crystal  symmetry  system  functional  remark  result
InPdCa₂  P4/mmm  Cd at the In position (CdIn), 1 of 8 replaced  PBEsol  -  density of states within about 0.4 eV of the Fermi level 0.521 states/eV per atom
In₆YCa  P4/mmm  Hf at the Y position (HfY), 1 of 4 replaced  SCAN+rVV10  doubtful: it includes the strain energy of another functional's geometry  substitution energy 1.72 eV
Ti2Ni2GeSi  R3m  Pt substituting for Ni (next to 1 Ge, 3 Si and 4 Ti), 1 in 8  r2SCAN  -  lattice constant a 3.976 Å; lattice constant c 19.50 Å; mean distance from the doped site to its 8 nearest neighbours 2.509 Å; change in volume per atom 2.440 %
Ni5Pt3Sn8  C2/m  -  HSE06  doubtful: it includes the strain energy of another functional's geometry  energy of mixing from PtSn and NiSn in the P63/mmc structure -9.495 meV/atom
Pd₇Ca  Fm3̄m  Co at the Pd position (CoPd) (next to 12 Pd), 1 of 28 replaced  r2SCAN  -  lattice constant a 7.953 Å; mean distance from the doped site to its 12 nearest neighbours 2.780 Å; change in volume per atom -0.419 %
Mo₂W₃V₃  Immm  -  HSE06  -  calculated band gap 0.00 eV
Zr₂Hf₂S₃Se₅  P1  neutral S vacancy (VS) (site 3 of 3), calculated in a cell of 24 atoms  HISS  -  calculated widest gap near the Fermi level 0.301 eV; calculated gap between filled and empty levels 0.000 eV; net spin moment of the cell 2 μB; largest spin moment on one atom 0.413 μB
Pd₂PtLa₂(010) slab  Immm  thickness t = 13.3 Å  r²SCAN+SOC  -  density of states within about 0.2 eV of the Fermi level 0.687 states/eV per atom